Calculated properties

Crystal, Space group, Case, Theory, Remark, Result
MgNiP2O7, C2, -, r2SCAN+U, -, one-dimensional rms displacement of Mg atoms at 298 K 0.088 angstrom; one-dimensional rms displacement of Ni atoms at 298 K 0.078 angstrom; one-dimensional rms displacement of P atoms at 298 K 0.068 angstrom; one-dimensional rms displacement of O atoms at 298 K 0.106 angstrom
CsEuAsS3, P21/c, -, r2SCAN+rVV10, -, one-dimensional rms displacement of Cs atoms at 298 K 0.148 angstrom; one-dimensional rms displacement of Eu atoms at 298 K 0.137 angstrom; one-dimensional rms displacement of As atoms at 298 K 0.125 angstrom; one-dimensional rms displacement of S atoms at 298 K 0.145 angstrom
As1 Sb1 Sr3, "P2_1/c, No. 14", -, HSE06, -, high-frequency dielectric constant ε∞ 7.89; refr. index 2.81; n_max − n_min 0.028; reflectance in the transparent region below the gap 0.226; αel 29.2 Å³ per formula unit
AgGaGeSe4, I-4, at 600 K, r2SCAN+rVV10, -, lattice component of thermal conductivity (κl) 1.1 W m⁻¹ K⁻¹; lattice thermal conductivity without isotope scattering 1.1 W m⁻¹ K⁻¹; phonon thermal conductivity for a grain size of 100 nm 0.82 W m⁻¹ K⁻¹; lattice thermal diffusivity (D_lat) 0.68 mm²/s; volumetric heat capacity at constant volume 1.65 MJ/(m³ K); heat-capacity-weighted anharmonic linewidth-to-frequency ratio in percent 4.4
Cu1 S1 Se1 Y1, "P3m1, No. 156", at T = 300 K, r2SCAN, -, frequency ω at which the normalized cumulative κL reaches 50% 33 cm⁻¹; frequency ω at which the normalized cumulative κL reaches 90% 89 cm⁻¹
Cu1 In1 S5 Zn3, "P1, No. 1", -, r2SCAN, -, theoretical VBM–CBM gap 1.31 eV
CaHBr, P4/nmm, -, r2SCAN+rVV10 and r2SCAN, -, electron Fröhlich parameter αe 2.38; polaron binding energy E_pol (electron) 113 meV; polaron mass for electrons 1.2 m₀; dimensionless Fröhlich hole–phonon coupling constant 2.77; E_bind of the hole polaron 136 meV; polaron mass for holes 2.0 m₀
Pt1 S1 Se1, "C2/m, No. 12", -, r2SCAN+rVV10 and r2SCAN, -, centre of the most intense infrared absorption band 308 cm⁻¹; IIR of the strongest band 79.4 km/mol; IR intensity summed over all modes 214 km/mol; highest polar LO phonon frequency 336 cm⁻¹
Ba1 Bi3 Fe3 O12 Ti1, "R3, No. 146", -, r2SCAN+U, -, vib. free energy (50 K) 56 meV per atom; vib. free energy (100 K) 54 meV per atom; vib. free energy (200 K) 42 meV per atom; vib. free energy (298 K) 22 meV per atom; vib. free energy (600 K) -77 meV per atom; vib. free energy (1000 K) -266 meV per atom
Cu1 Nd1 Si1, "P6_3/mmc, No. 194", -, r2SCAN, -, ρa(300 K) 34 μΩ·cm; electrical resistivity along the c axis at room temperature 160 μΩ·cm
Cr1 Sb1 Se4, "C2/m, No. 12", at T = 300 K, r2SCAN+rVV10, "metallic, and in good metals electrons carry most of the heat; the lattice part leaves out scattering by electrons, so may be too high", lattice component of thermal conductivity (κl) 12 W m⁻¹ K⁻¹; lattice thermal conductivity without isotope scattering 12 W m⁻¹ K⁻¹; phonon thermal conductivity for a grain size of 100 nm 6.2 W m⁻¹ K⁻¹; lattice thermal diffusivity (D_lat) 7.0 mm²/s; volumetric heat capacity at constant volume 1.64 MJ/(m³ K); heat-capacity-weighted anharmonic linewidth-to-frequency ratio in percent 0.77
MgZn3O4, Cm, -, r2SCAN, -, hole Fröhlich mass 2.1 m₀; electron Fröhlich mass 0.25 m₀
Ba2YS3, C2/m, at 600 K, r2SCAN+rVV10, -, frequency ω at which the normalized cumulative κL reaches 50% 49 cm⁻¹; frequency ω at which the normalized cumulative κL reaches 90% 83 cm⁻¹
Ge1 P2 Se6, "R3, No. 146", -, r2SCAN+rVV10, -, phonon cut-off frequency ν_max 471 cm⁻¹; average phonon frequency 187 cm⁻¹; Debye temperature ΘD based on the mean phonon frequency ⟨ω⟩ 359 K; width of the largest phonon bandgap 104 cm⁻¹; zero-point vibrational energy (ZPVE) 34.8 meV per atom; constant-volume specific heat capacity at 298 K 0.336 J/(g K)
Ag2 F5 Ni1, "Pbam, No. 55", -, r2SCAN+U, -, average volume per atom 12.1 Å³ per atom
stillwellite-type calcium borophosphate, -, valence-band holes, r2SCAN + SOC, -, Seebeck coefficient S at room temperature and doping concentration 1e+18 cm⁻³ 659 uV/K; Seebeck coefficient S at room temperature and doping concentration 1e+19 cm⁻³ 462 uV/K; Seebeck coefficient S at room temperature and doping concentration 1e+20 cm⁻³ 270 uV/K; Seebeck coefficient S at room temperature and doping concentration 1e+21 cm⁻³ 93 uV/K
As2 Ba2 Cu1 O8, "C2/m, No. 12", -, r2SCAN and HSE06, -, high-frequency dielectric constant ε∞ 2.81; ionic dielectric constant ε_ion 4.14; refr. index 1.68; n_max − n_min 0.071; reflectance in the transparent region below the gap 0.064; αel 20.1 Å³ per formula unit
Sr3Ta2O8, R-3m, holes, r2SCAN + SOC, -, Seebeck coefficient S at room temperature and doping concentration 1e+18 cm⁻³ 772 uV/K; Seebeck coefficient S at room temperature and doping concentration 1e+19 cm⁻³ 574 uV/K; Seebeck coefficient S at room temperature and doping concentration 1e+20 cm⁻³ 375 uV/K; Seebeck coefficient S at room temperature and doping concentration 1e+21 cm⁻³ 179 uV/K
arsenopyrite-type FeAsSe, -, at T = 600 K, r2SCAN, -, a-axis lattice thermal conductivity of a single 100 nm grain 8.3 W m⁻¹ K⁻¹; b-axis lattice thermal conductivity of a single 100 nm grain 8.7 W m⁻¹ K⁻¹; lattice contribution to the thermal conductivity along c within one grain of size 100 nm 8.6 W m⁻¹ K⁻¹
wurtzite gallium antimonide, -, valence-band holes, r2SCAN + SOC, "The undoped crystal's own electrons and holes change the coefficient by 10 μV/K or more up to 10¹⁹ per cm³ at 600 K and up to 10¹⁹ at 900 K, and the second set's often at heavier doping and lower temperature too. Those values, of which some even have their sign reversed, hang on the gap, and on giving electrons and holes the same relaxation time. r2SCAN usually makes a gap too narrow. HSE06 gives these bands a gap of 0.50 eV", Seebeck coefficient S at room temperature and doping concentration 1e+18 cm⁻³ 277 uV/K; Seebeck coefficient S at room temperature and doping concentration 1e+19 cm⁻³ 135 uV/K; Seebeck coefficient S at room temperature and doping concentration 1e+20 cm⁻³ 66 uV/K
B2 Co1 W2, "Immm, No. 71", -, PBEsol + SOC, -, ρa(300 K) 20 μΩ·cm; resistivity ρb at room temperature 16 μΩ·cm; electrical resistivity along the c axis at room temperature 26 μΩ·cm
Cd1 Cu2 Ge1 S2 Te2, "Fmm2, No. 42", -, HSE06 + SOC, -, thermoelectric power of the undoped crystal at 600 K -267 uV/K; thermoelectric power of the undoped crystal at 900 K -183 uV/K
Mg3HgS4, Pmn21, -, r2SCAN, -, constant-volume specific heat capacity at 298 K 0.443 J/(g K)
Ca2(C2O4)Cl2·2H2O, "C2/m, No. 12", at T = 300 K, r2SCAN, -, a-axis lattice thermal conductivity of a single 100 nm grain 3.8 W m⁻¹ K⁻¹; b-axis lattice thermal conductivity of a single 100 nm grain 2.4 W m⁻¹ K⁻¹; lattice contribution to the thermal conductivity along c within one grain of size 100 nm 2.6 W m⁻¹ K⁻¹